1. Nd2Zn5Sn (Cmcm): r2SCAN relative increase in electrical resistivity with temperature at 300 K 0.35 % per K, 77 K resistivity 11 μΩ·cm, electrical resistivity ρ at 300 K of a 8 nm wire oriented along the most favourable of the three axes 49 μΩ·cm, 300 K current-weighted mean free path of conduction electrons 5.4 nm, Drude relaxation time at 300 K 9.6 fs, electronic thermal conductivity κe at 300 K estimated using the Wiedemann-Franz law 13 W/mK
2. ZrCu2Zn (Fm-3m, #225): r2SCAN relative increase in electrical resistivity with temperature at 300 K 0.35 % per K, 77 K resistivity 3.9 μΩ·cm, electrical resistivity ρ at 300 K of a 8 nm wire oriented along the most favourable of the three axes 34 μΩ·cm, 300 K current-weighted mean free path of conduction electrons 7.8 nm, Drude relaxation time at 300 K 12 fs, electronic thermal conductivity κe at 300 K estimated using the Wiedemann-Franz law 36 W/mK
3. Ti4CN (P21/c): r2SCAN relative increase in electrical resistivity with temperature at 300 K 0.44 % per K, 77 K resistivity 2.1 μΩ·cm, electrical resistivity ρ at 300 K of a 8 nm wire oriented along the most favourable of the three axes 45 μΩ·cm, 300 K current-weighted mean free path of conduction electrons 5.0 nm, Drude relaxation time at 300 K 13 fs, electronic thermal conductivity κe at 300 K estimated using the Wiedemann-Franz law 25 W/mK
4. Ti6CN5 (C2/m, #12): r2SCAN relative increase in electrical resistivity with temperature at 300 K 0.46 % per K, 77 K resistivity 1.2 μΩ·cm, electrical resistivity ρ at 300 K of a 8 nm wire oriented along the most favourable of the three axes 31 μΩ·cm, 300 K current-weighted mean free path of conduction electrons 5.3 nm, Drude relaxation time at 300 K 8.5 fs, electronic thermal conductivity κe at 300 K estimated using the Wiedemann-Franz law 37 W/mK
5. SrSn (Cmcm, #63): PBEsol+SOC relative increase in electrical resistivity with temperature at 300 K 0.34 % per K, 77 K resistivity 9.1 μΩ·cm, 300 K current-weighted mean free path of conduction electrons 8.2 nm, Drude relaxation time at 300 K 15 fs, electronic thermal conductivity κe at 300 K estimated using the Wiedemann-Franz law 16 W/mK, plasma energy ħω_p 2.8 eV
6. LaNi4Si (Cmmm, #65): r2SCAN relative increase in electrical resistivity with temperature at 300 K 0.37 % per K, 77 K resistivity 3.8 μΩ·cm, electrical resistivity ρ at 300 K of a 8 nm wire oriented along the most favourable of the three axes 31 μΩ·cm, 300 K current-weighted mean free path of conduction electrons 5.3 nm, Drude relaxation time at 300 K 12 fs, electronic thermal conductivity κe at 300 K estimated using the Wiedemann-Franz law 28 W/mK
7. Nb8In (I4/mmm, #139): r2SCAN relative increase in electrical resistivity with temperature at 300 K 0.36 % per K, 77 K resistivity 8.8 μΩ·cm, electrical resistivity ρ at 300 K of a 8 nm wire oriented along the most favourable of the three axes 32 μΩ·cm, 300 K current-weighted mean free path of conduction electrons 2.1 nm, Drude relaxation time at 300 K 4.7 fs, electronic thermal conductivity κe at 300 K estimated using the Wiedemann-Franz law 14 W/mK
8. Heusler Ru2VGa: r2SCAN relative increase in electrical resistivity with temperature at 300 K 0.38 % per K, 77 K resistivity 2.8 μΩ·cm, electrical resistivity ρ at 300 K of a 8 nm wire oriented along the most favourable of the three axes 71 μΩ·cm, 300 K current-weighted mean free path of conduction electrons 19 nm, Drude relaxation time at 300 K 44 fs, electronic thermal conductivity κe at 300 K estimated using the Wiedemann-Franz law 30 W/mK
9. ScZr2N3 (Immm, #71): r2SCAN relative increase in electrical resistivity with temperature at 300 K 0.46 % per K, 77 K resistivity 0.82 μΩ·cm, electrical resistivity ρ at 300 K of a 8 nm wire oriented along the most favourable of the three axes 20 μΩ·cm, 300 K current-weighted mean free path of conduction electrons 7.8 nm, Drude relaxation time at 300 K 7.8 fs, electronic thermal conductivity κe at 300 K estimated using the Wiedemann-Franz law 56 W/mK
10. La6Ni6P17 (I-43m, #217): r2SCAN relative increase in electrical resistivity with temperature at 300 K 0.37 % per K, 77 K resistivity 14 μΩ·cm, electrical resistivity ρ at 300 K of a 8 nm wire oriented along the most favourable of the three axes 170 μΩ·cm, 300 K current-weighted mean free path of conduction electrons 6.5 nm, Drude relaxation time at 300 K 21 fs, electronic thermal conductivity κe at 300 K estimated using the Wiedemann-Franz law 8.0 W/mK
11. Pt2RhSn (P4/mmm, #123): r2SCAN relative increase in electrical resistivity with temperature at 300 K 0.35 % per K, 77 K resistivity 8.7 μΩ·cm, electrical resistivity ρ at 300 K of a 8 nm wire oriented along the most favourable of the three axes 50 μΩ·cm, 300 K current-weighted mean free path of conduction electrons 3.6 nm, Drude relaxation time at 300 K 9.7 fs, electronic thermal conductivity κe at 300 K estimated using the Wiedemann-Franz law 16 W/mK
12. Mo3B2 (P4/mbm): r2SCAN relative increase in electrical resistivity with temperature at 300 K 0.41 % per K, 77 K resistivity 2.1 μΩ·cm, electrical resistivity ρ at 300 K of a 8 nm wire oriented along the most favourable of the three axes 29 μΩ·cm, 300 K current-weighted mean free path of conduction electrons 4.6 nm, Drude relaxation time at 300 K 6.8 fs, electronic thermal conductivity κe at 300 K estimated using the Wiedemann-Franz law 34 W/mK